compound; space group; case; functional; remark; result
Cs4KH5; R-3m; (11-20)-oriented surface, film 6.5 angstroms in thickness; DFT (r2SCAN); -; electron affinity (EA) 0.72 eV
plumbic oxide (PbO2); Pnma; Li substituting for Pb, substitution level 1/8; optB88-vdW; -; electronic density of states near the Fermi level (within about 0.4 eV) 0.842 states/eV per atom
CaPd3Si2; Imm2; -; optB88-vdW; -; electronic density of states near the Fermi level (within about 0.4 eV) 0.371 states/eV per atom
InAlSe2; I4/mcm; -; SG4; -; "elastic stiffness c33 96.10 GPa; elastic stiffness c44 24.49 GPa; Poisson's ratio from the Hill-averaged bulk and shear moduli 0.223; polycrystalline longitudinal elastic wave velocity vl 3.680 km s⁻¹; polycrystalline transverse sound velocity 2.197 km s⁻¹; Debye temperature ΘD from the average sound velocity 249.5 K"
Pb2SeTe; R3m; (11-20)-oriented surface, film 6.5 angstroms in thickness; HSEsol; -; E_vac − E_VBM 4.97 eV
YPt2Al; R-3m; neutral Pt monovacancy, supercell size: 32 atoms, reference: pure elements; DFT (PBEsol); -; E_f 1.59 eV
Mg4In2N; I41/amd; (110)-oriented surface, film 4.6 angstroms in thickness; DFT (PBEsol); -; specific surface energy 1.00 J m⁻²
WTiSi2C4; P3m1; (11-20)-oriented surface, film 4.7 angstroms in thickness; HSE12s; -; vacuum work function 4.33 eV
Nb3TeCl7; P-3m1; nanosheet, 1L; DFT (LDA); -; conduction-band effective mass 1.98 m_0
Ti5Ga2N3; R-3m; -; DFT (PBEsol); -; "electronic density of states near the Fermi level (within about 0.4 eV) 0.459 states/eV per atom; G_VRH 124.6 GPa; VRH-averaged elastic modulus E 305.4 GPa; elastic stiffness c11 345.6 GPa; elastic stiffness c12 86.96 GPa; elastic stiffness c13 120.2 GPa"
Rh3In4; R-3m; -; PET-OMAD-S (machine-learned potential); -; B0 131 GPa
La5CSe4; I4; P substituting for Se, 1 in 12; DFT (PBEsol); -; electronic density of states near the Fermi level (within about 0.4 eV) 0.442 states/eV per atom
iodine(I) chloride (ICl); Cm; neutral antisite I on the Cl sublattice (1-fold site), 32-atom supercell, I-rich conditions; HSE06+D3(BJ); doubtful: it includes the strain energy of another functional's geometry; E_f -0.78 eV
Sc2IrPt; P4/mmm; (110)-oriented surface, film 4.5 angstroms in thickness; DFT (PBEsol); -; specific surface energy 1.56 J m⁻²
Be4Sn4P4Bi3Sb; P1; -; DFT (r2SCAN); -; formation energy per atom -0.06 eV/atom
CuAlSeTe; Cc; S substituting for Te, substitution level 1/10; DFT (r2SCAN); -; "lattice parameter a 8.172 Å; lattice parameter b 8.172 Å; cell length c 6.997 Å; average distance from the dopant site to its 4 nearest neighbors 2.322 Å; atomic volume change ΔΩ/Ω0 -1.926 %"
alpha-PbO2-type germanium(IV) oxide; -; B substituting for Ge, substitution level 1/8; PBEsol+U; -; "net spin magnetic moment per cell 1 Bohr magnetons; maximum site-projected spin moment 0.415 Bohr magnetons"
Hf3TiV2Si4Ge2; Pmm2; -; DFT (PBEsol); doubtful: the cell and its end members may not have kept one structure; alloy formation enthalpy from the Cmmm parent compounds Ti2VSi2Ge and Hf2VSi2Ge 8.844 meV atom⁻¹
LaSc2Al2; P4/mbm; (100)-oriented surface, film 4.3 angstroms in thickness; SevenNet-l3i5 (machine-learned potential); -; specific surface energy 1.07 J m⁻²
stannite Cu2HgSnSe4; I-42m; Fe substituting for Sn, 1 in 4; DFT (r2SCAN); -; "lattice parameter a 5.817 Å; cell length c 11.42 Å; average distance from the dopant site to its 4 nearest neighbors 2.401 Å; atomic volume change ΔΩ/Ω0 -2.142 %"
CaAuGa; Imm2; -; WC; -; electronic density of states near the Fermi level (within about 0.2 eV) 0.497 states/eV per atom
SrCu2O3; Cmmm; Rb substituting for Sr, substitution level 1/6; PBEsol+DMFT; -; "long-time d-shell moment in the paramagnet (maximum over sites) 0.631 Bohr magnetons; largest instantaneous d-shell magnetic moment 0.905 Bohr magnetons"
hR24-tungsten triboride; -; Al substituting for B, substitution level 1/24; DFT (r2SCAN); -; electronic density of states near the Fermi level (within about 0.4 eV) 0.107 states/eV per atom
CaIrIn4; Pmma; -; PET-MAD-S 1.6 (machine-learned potential); -; volume per atom 23.2 A^3/atom